monoclinic ZrO2 (P21/c), Si on Zr's site, charge -1, C1 symmetry, local vibrational mode: the highest of 2, mainly a stretch of O-Si by HSE06 at r2SCAN's lattice (remark: its lab check passed, but had no case like this) => harmonic wavenumber 874 cm-1
non-crystalline In-Ga oxide of metal composition In:Ga = 2:1, O atom (neighbours Ga at 1.92 Å (which has 5 O), In at 2.12 Å (6 O), In at 2.17 Å (5 O)), quenched sample no. 7, free of defects, convolved with a 1 eV broadening function, energies calibrated on the observed peak of ZnO by LAK with a full core hole on r2SCAN geometries (remark: such values missed their lab check; a learned potential made the glass) => onset of the O K-edge absorption (where the cross-section reaches 0.25 Mb) 531.29 eV, centroid of the O K-edge absorption (over 528 to 548 eV) 538.56 eV, peak energy of the O K-edge absorption (1st of 4 peaks) 533.5 eV, peak energy of the O K-edge absorption (2nd of 4 peaks) 536.6 eV, peak energy of the O K-edge absorption (3rd of 4 peaks) 540.8 eV, peak energy of the O K-edge absorption (4th of 4 peaks) 546.8 eV
ligand-exchange pathway from RhH2F4 + AlH3 to RhH3F3 + AlH2F in the gas phase by ωB97M-V//ωB97X-D3(BJ) (remark: not checked against measurements; a species has a lower, rearranged form; a species is a high-lying quartet, not what would really form) => reaction enthalpy at 298 K -334.4 kJ/mol, Gibbs energy of reaction at 100 °C and 1 bar -341.5 kJ/mol, Gibbs energy of reaction at 200 °C and 1 bar -343.1 kJ/mol, Gibbs energy of reaction at 300 °C and 1 bar -344.5 kJ/mol, Gibbs energy of reaction at 400 °C and 1 bar -345.9 kJ/mol
an extra Ag atom in amorphous SiO2 of ordinary density, built by bond switching, charge +1, mean over cells by DFT-r2SCAN (remark: the glass is a bond-switching model) => Bader charge of Ag (at the start of migration) 0.77 e, net spin moment (at the start of migration) 0.0 μB, distance from Ag to its nearest atom (at the start of migration) 2.40 Å, strain energy of the glass (at the start of migration) 0.34 eV
amorphous Ga-Zn oxide (Ga:Zn = 1:1), O atom (bonded to 1 Ga and 2 Zn; 3.13 Å from the defect) at an O vacancy holding one H (charge +1; as H on metal; the missing O was bonded to 1 Ga and 3 Zn; nearest metals Zn at 2.0 Å, Zn at 2.0 Å, Ga at 2.1 Å, Zn at 2.1 Å and Ga at 3.2 Å) by HSE06 on r2SCAN geometries (remark: such values missed their lab check; a learned potential made the glass) => quadrupole coupling C_Q of ¹⁷O 4.67 MHz
hexagonal La2O3 (P-3m1), substitutional vanadium on the lanthanum site, charge +1, spin 1/2, about Cs symmetry, nucleus: La with 7 O at 2.32 to 2.73 Å, 3.39 Å from the atom with the most spin by DD-PBE0 on HSE06 geometries (remark: hardly checked against measurements for such a metal; the isotropic part lacks core polarization) => isotropic ¹³⁹La hyperfine coupling a 43.6 MHz, axial ¹³⁹La hyperfine coupling b (A∥ = a + 2b) 2.18 MHz
α-cristobalite SiO2(101) surface with 4.9 single silanol groups per nm², surface O atom (bonded to Si, and to Ga of the adsorbate; 0.3 Å below the adsorbate-free surface's top heavy atom) beside the adsorbed product of the step O-GaEt2* → O-Ga(CH2CH2)* + C2H6 (earlier: GaEt3 binds at O-H and loses Et as C2H6), areal coverage of 0.61 per square nanometer by r2SCAN on r2SCAN+rVV10 geometries (remark: the product may have lower forms) => Bader charge of O (ground state) -1.47 e, Bader charge of O (with the core hole, counting its charge) -0.84 e
polar orthorhombic HfO2 (Pca21), H(i)–Ta(Hf), charge -1, C1 symmetry, local vibrational mode: the 3rd highest of 3 by DFT-r2SCAN => share of the mode's kinetic energy (on the defect's H) 0.90, share of the mode's kinetic energy (on an O 2.17 Å from the defect's H) 0.04
Al1 N1, Mg(Al)–Hf(Al), most favourable atomic arrangement for each defect charge by DFT-r2SCAN (remark: not checked against measurements) => lowest principal value of the elastic dipole (positive if it expands the crystal) (charge -1, Fermi level at the valence band top) 9.3 eV, middle principal value of the elastic dipole (positive if it expands the crystal) (charge -1, Fermi level at the valence band top) 23.5 eV, highest principal value of the elastic dipole (positive if it expands the crystal) (charge -1, Fermi level at the valence band top) 24.2 eV
one Cu adatom at the triangular-microfaceted B step of the Ti(0001) surface by DFT-PBEsol => energy at the step's foot relative to the terrace -0.346 eV
a-InGaZnO4 surface at a coverage of 6.9 OH/nm², band of the bend of OH bonded to Ga and In (the higher in wavenumber of 2 such; one mode per cell) at the reacting site after the step O-H* + HfCl4 → O-HfCl3* + HCl, 1.2 nm² per periodic cell by DFT-PBEsol (remark: not checked against measurements; one small patch, and a learned potential made the glass; the product may have lower forms; rough, from few k-points) => infrared intensity (per cell, summed over both in-plane directions) 100 km/mol
Sb diffusion along the [1-210] symmetric tilt boundary with a (10-12) boundary plane in hcp Ru by RPBE (remark: the same calculation in r2SCAN missed its lab check) => migration barrier of the pair of substitutional Sb and a vacancy on Ru sites (along [1-210]) 2.36 eV, migration barrier of the pair of substitutional Sb and a vacancy on Ru sites (along [10-1-1]) 2.81 eV
amorphous In-Ga-Zn-O (In:Ga:Zn = 3:1:1), O atom (neighbours Ga at 1.84 Å (which has 4 O), Zn at 2.04 Å (5 O), Zn at 2.17 Å (4 O), In at 2.22 Å (4 O); 2.71 Å from the defect) at an O vacancy (charge 0; the missing O was bonded to 2 In and 2 Zn; nearest metals In at 1.6 Å, In at 1.8 Å, Zn at 2.3 Å, Zn at 2.5 Å and Zn at 3.2 Å) by DFT-r2SCAN (remark: not checked against measurements; a learned potential made the glass; includes a lasting rearrangement of the glass; with the core hole its sign may differ) => initial-state O 1s binding-energy shift (relative to its element's mean in the defect-free film) 0.22 eV, initial-state O 1s binding-energy shift (relative to the same atom without the defect) 0.78 eV
hexagonal Pd2 Si1 (P-62m), Sb solute, Δμi ≤ 0 and vacancy E_f ≥ 0 as the only bounds on the rich limits, no limits from other compounds by PBEsol on r2SCAN geometries (remark: the same calculation in r2SCAN missed its lab check; this route is in doubt) => equilibrium activation energy of diffusion by Pd vacancies, from its most stable site (Pd-rich) 6.00 eV, equilibrium activation energy of diffusion by Pd vacancies, from its most stable site (Si-rich) 1.49 eV
amorphous In-Ga-Zn-O (In:Ga:Zn = 1:1:4), O atom (bonded to 2 In and 2 Zn; 3.75 Å from the defect) at an O vacancy (charge 0; the missing O was bonded to 4 Zn; nearest metals Zn at 1.6 Å, Zn at 1.9 Å, Zn at 1.9 Å, Zn at 3.0 Å and In at 3.6 Å) by LAK on r2SCAN geometries (remark: such values missed their lab check; a learned potential made the glass) => quadrupole coupling C_Q of ¹⁷O -3.65 MHz
scission of surface-bound RhH(CO)4 into surface-bound RhH(CO)3 and CO on Rh(111) predosed with H to 9.9 atoms/nm², slab cell with a surface area of 1.01 nm² by r2SCAN+rVV10//rev-vdW-DF2 (remark: the same calculation in rev-vdW-DF2 missed its lab check on clean surfaces' barriers; the clean surface was searched harder than the layer; the slab's lower magnetic state isn't used) => energy of the transition state less that on the clean surface, both relative to the gas 0.16 eV